Computed values

| Compound | Space group | Case | Method | Remark | Result |
|---|---|---|---|---|---|
| Co$_{3}$Pt$_{3}$Ni$_{2}$ | Pmm2 | - | LAK | - | density of states within about 0.2 eV of the Fermi level 0.825 states/eV per atom; spin polarisation near the Fermi level -69.24 %; largest spin moment on one atom 2.174 μB |
| WVSe2Te2 | - | sheet, +6% uniaxial strain along a shortest lattice vector | PW91 | - | density of states within about 0.2 eV of the Fermi level 0.561 states/eV per atom |
| TiZr4N5 | Immm | - | vdW-DF-cx | - | density of states within about 0.2 eV of the Fermi level 0.355 states/eV per atom |
| ScCdGe | P6$_{3}$mc | on the lattice of ScAuGe | PBE | - | density of states within about 0.2 eV of the Fermi level 0.577 states/eV per atom |
| B33 ZrNi | - | at 5 GPa | LDA | - | density of states within about 0.2 eV of the Fermi level 0.701 states/eV per atom; mean Fermi velocity 3.221 10⁵ m/s |
| HfZrTi$_{2}$N$_{4}$ | Pmmm | +0.8% biaxial strain in the (010) plane | PBEsol | - | density of states within about 0.2 eV of the Fermi level 0.399 states/eV per atom; energy relative to the unstrained cell 2.972 meV/atom; mean in-plane stress, positive in tension 5.241 GPa |
| Mn6PtAl2 | P-62m | at 5 GPa | PBEsol | doubtful | density of states within about 0.2 eV of the Fermi level 1.151 states/eV per atom |
| TiTaC$_{2}$ | P4/mmm | - | LDA | - | density of states within about 0.2 eV of the Fermi level 0.290 states/eV per atom; mean Fermi velocity 6.857 10⁵ m/s |